First-principles data

Task: estimate the r2SCAN result for a Cu3Mn(101) slab in I4/mmm (outermost layer Mn, subsurface Cu and, on the other side, outermost layer Cu, subsurface Cu and Cu).
Answer: mean specific surface energy 1.84 J/m^2 and azimuthally averaged mean surface stress (tensile > 0) 1.9 N/m

Q: What does r2SCAN give for a GaIn2PdPt2Zr3(011) slab in Amm2 (outermost layer ZrIn, subsurface Pd and, on the other side, outermost layer In, subsurface Pt)?
A: The mean specific surface energy is 1.60 J/m^2 and the azimuthally averaged mean surface stress (tensile > 0) is 2.6 N/m.

Task: estimate the r2SCAN result for a Ba2GaSn3(001) slab in Cm (outermost layer Sn, subsurface Ba and, on the other side, outermost layer Ga, subsurface Ba).
Answer: mean specific surface energy 0.47 J/m^2 and azimuthally averaged mean surface stress (tensile > 0) 0.8 N/m

Task: estimate the r2SCAN result for an Al3La2RhSi2Y(011) slab in Amm2 (outermost layer Al, subsurface LaRhAl and, on the other side, outermost layer Si, subsurface La).
Answer: mean specific surface energy 1.13 J/m^2 and azimuthally averaged mean surface stress (tensile > 0) 1.5 N/m

Task: estimate the r2SCAN result for the (101) surface of YNiB4 in I4/mmm (ending in half a plane of B over Y and, on the other side, ending in half a plane of B over 4 B).
Answer: mean specific surface energy 2.60 J/m^2 and azimuthally averaged mean surface stress (tensile > 0) 0.9 N/m

Q: What does r2SCAN give for a cubic perovskite O3SrZr(100) slab (outermost layer ZrO2, subsurface SrO and, on the other side, outermost layer SrO, subsurface ZrO2)?
A: The mean specific surface energy is 1.17 J/m^2, the energy of filled surface states above the top of the valence band is 0.25 eV and the azimuthally averaged mean surface stress (tensile > 0) is 1.3 N/m.

Task: estimate the r2SCAN result for an Al5Co6Fe(021) slab in Cmmm (outermost layer Al, subsurface Co, Al, Co, Al, Co and Fe and, on the other side, outermost layer Co, subsurface Al, Co, Al, Co and Fe).
Answer: mean specific surface energy 2.70 J/m^2 and azimuthally averaged mean surface stress (tensile > 0) 1.6 N/m

Task: estimate the r2SCAN result for the (101) surface of YNi2Ge2 in I4/mmm (ending in Y over Ni and, on the other side, ending in Ni over Ge).
Answer: mean specific surface energy 1.64 J/m^2 and azimuthally averaged mean surface stress (tensile > 0) 0.7 N/m

Q: What does r2SCAN+U give for a tetragonal MnO4V2(001) slab in I41/a (outermost layer a half layer of Mn, subsurface 2 O)?
A: The mean specific surface energy is 1.43 J/m^2, the energy of filled surface states above the top of the valence band is 0.21 eV and the azimuthally averaged mean surface stress (tensile > 0) is 1.4 N/m.

Task: estimate the r2SCAN result for an AuInTb(10-10) slab in P-62m (outermost layer AuInTb, subsurface In and, on the other side, outermost layer In, subsurface Au).
Answer: mean specific surface energy 1.31 J/m^2 and azimuthally averaged mean surface stress (tensile > 0) 1.2 N/m

Task: estimate the r2SCAN result for an AgCr8Mn3S16(10-11) slab in R3m (outermost layer S, subsurface S, Mn, 2 Cr (out of 3 Cr) and Ag and, on the other side, outermost layer Cr (out of 3 Cr), subsurface 2 S).
Answer: mean specific surface energy 0.87 J/m^2 and azimuthally averaged mean surface stress (tensile > 0) 0.2 N/m

Q: What does r2SCAN give for a LaPt2Sr(011) slab in Amm2 (outermost layer Sr, subsurface Pt and, on the other side, outermost layer La, subsurface Pt)?
A: The mean specific surface energy is 0.98 J/m^2 and the azimuthally averaged mean surface stress (tensile > 0) is 1.4 N/m.

Q: What does r2SCAN give for an AuBaSn3(001) slab in I4mm (outermost layer Ba, subsurface Sn and, on the other side, outermost layer Au, subsurface 2 Sn)?
A: The mean specific surface energy is 0.64 J/m^2 and the azimuthally averaged mean surface stress (tensile > 0) is -0.4 N/m.

Task: estimate the r2SCAN result for an InIrY4(100) slab in F-43m (outermost layer a half layer of In, subsurface 2 Ir and, on the other side, outermost layer a half layer of In, subsurface Y).
Answer: mean specific surface energy 1.25 J/m^2 and azimuthally averaged mean surface stress (tensile > 0) 0.5 N/m

Q: What does r2SCAN give for a Ba4O12TiZr3(110) slab in I4mm (outermost layer a half layer of O, subsurface Ba2ZrTiO2 and, on the other side, outermost layer a half layer of O, subsurface Ba2Zr2O2)?
A: The mean specific surface energy is 1.35 J/m^2, the energy of filled surface states above the top of the valence band is 0.31 eV and the azimuthally averaged mean surface stress (tensile > 0) is 0.5 N/m.

Q: What does r2SCAN give for a CDyRu2Si(001) slab in Cmcm (outermost layer DySi, subsurface Ru and, on the other side, outermost layer Ru, subsurface C)?
A: The mean specific surface energy is 2.22 J/m^2 and the azimuthally averaged mean surface stress (tensile > 0) is 1.3 N/m.

Q: What does r2SCAN give for the (101) surface of MnFeCo2 in P4/mmm (ending in Co over Mn and, on the other side, ending in Fe over Co)?
A: The mean specific surface energy is 2.62 J/m^2 and the azimuthally averaged mean surface stress (tensile > 0) is 1.1 N/m.

Q: What does r2SCAN give for a CaMgNi4(100) slab in F-43m (outermost layer Ca, subsurface 2 Ni and, on the other side, outermost layer 2 Ni, subsurface Mg)?
A: The mean specific surface energy is 1.54 J/m^2 and the azimuthally averaged mean surface stress (tensile > 0) is 2.3 N/m.

Task: estimate the r2SCAN result for a FeO7RhSr3(103) slab in I4mm (outermost layer O, subsurface Sr and, on the other side, outermost layer FeO, subsurface O).
Answer: mean specific surface energy 1.38 J/m^2 and azimuthally averaged mean surface stress (tensile > 0) -0.7 N/m

Task: estimate the r2SCAN result for a MgNbRu2(100) slab in P4/mmm (outermost layer MgNb, subsurface 2 Ru and, on the other side, outermost layer 2 Ru, subsurface MgNb).
Answer: mean specific surface energy 2.70 J/m^2 and azimuthally averaged mean surface stress (tensile > 0) 0.7 N/m

Q: What does r2SCAN give for a Ga2La6Ni(11-20) slab in P-62m (outermost layer La, subsurface NiGa2 and, on the other side, outermost layer 2 La, subsurface La)?
A: The mean specific surface energy is 0.84 J/m^2 and the azimuthally averaged mean surface stress (tensile > 0) is 0.8 N/m.

Task: estimate the r2SCAN result for the (111) surface of HfNiCuIn in F-43m (ending in half a plane of In over Ni and, on the other side, ending in half a plane of In over Cu).
Answer: mean specific surface energy 1.87 J/m^2 and azimuthally averaged mean surface stress (tensile > 0) 2.1 N/m

Task: estimate the r2SCAN result for a MnS8Ta4(0001) slab in P63/mmc (outermost layer Mn, subsurface 4 S and, on the other side, outermost layer 4 S, subsurface 4 Ta).
Answer: mean specific surface energy 0.52 J/m^2 and azimuthally averaged mean surface stress (tensile > 0) 0.0 N/m

Q: What does r2SCAN+U give for the (10-11) surface of Ba3NiRu2O9 in P63/mmc (ending in half a plane of Ni over Ba2O6 and, on the other side, ending in BaO over half a plane of Ni and BaO)?
A: The mean specific surface energy is 0.99 J/m^2, the energy of filled surface states above the top of the valence band is 0.15 eV, the offset of the empty surface band minimum below the bulk CBM is 0.18 eV and the azimuthally averaged mean surface stress (tensile > 0) is 0.6 N/m.